Compound	System	Theory	Remark	Log10 of the rate per bond in s⁻¹ (in equilibrium with the gas at 1 bar, 25 °C)
amorphous-phase Y2Si2O7	reaction Si-O + HF → Si-F + H-O of one molecule with one Si-O bond, scission of a representative 1.64 Å bond, with 4 O around the attacked silicon and 2 Si subtending 134° at the leaving oxygen	transition-state theory on r²SCAN+rVV10	not checked against measurements; a learned potential made the glass; other bonds change too; may be several orders of magnitude too high; the search is unsure in glasses with a metal; rough, as the saddle's unstable mode wasn't resolved; leaves out any barrier to the bond's final parting; no tunnelling or back reaction	-12.4